Calculated properties

compound; symmetry; case; theory; remark; result; observed
Sm2Bi4O9; Ibam; -; LDA; -; volume per atom 16.2 Å³ per atom; -
Li2MgGeO4; P21/c; -; r²SCAN; -; "theoretical density 3.27 g/cm3; formation energy ΔEcp relative to the most competing phases 6 meV atom⁻¹; atomization energy per atom 4.86 eV per atom"; -
W Σ5(310) CSL boundary with two atoms of boron; -; -; our DFT code (PBE); -; "EGB -2.03 J/m^2; work per unit area to separate the interface into two free surfaces 6.08 J/m^2; embrittlement energy -0.822 eV per solute"; -
Y(SH)S; P21/m; -; r²SCAN; -; computed VBM–CBM gap 2.44 eV; -
phosphorus in the (001) face of silicon at +2 percent strain with the arsenic chemical potential set to Δμ = −0.33 eV; -; -; VASP (PBE); -; "E_surf 0.721 J/m^2; threshold chemical potential for clearing -0.836 eV; average of the surface stress 1.74 N/m; distance to the nearest phase boundary 0.50 eV"; -
4H polytype of SiC containing 10^16.7 Ga dopant atoms/cm³ after growth at 1550 °C in a 10^−1 bar hydrogen ambient with anion share 1; -; -; VASP (PBEsol); "hydrogen from H2 or its compound with the anion, whichever gives it the lower chemical potential; in holes, at the solubility limit"; log10 of the maximum achievable doping in cm⁻³ 18.17; -
Zr12P13Se11; Pmm2; (011) slab; r²SCAN+rVV10; -; surface formation energy 0.94 J/m^2; -
AlN with dopant densities of 10^16.5 cm⁻³ for Mg and 10^19 cm⁻³ for In after growth at 1400 °C with anion share 1; -; -; VASP (PBEsol with hybrid band edges); -; EA − EV 1.22 eV; -
CdCrO4; Cmcm; -; r²SCAN+rVV10; -; "theoretical density 4.52 g/cm3; formation energy ΔEcp relative to the most competing phases -96 meV atom⁻¹; atomization energy per atom 4.48 eV per atom"; density 4.5 g/cm³ (orthorhombic, 298 K)
BaIr2P2; I4/mmm; -; GGA-PBE; -; computed VBM–CBM gap 0.00 eV; -
InTaN2; P-6m2; -; r²SCAN; -; net magnetization 0.06 Bohr magnetons per atom; -
LiScSb; F-43m; (111) slab; r²SCAN; perhaps lowered by a distortion; surface formation energy 0.36 J/m^2; -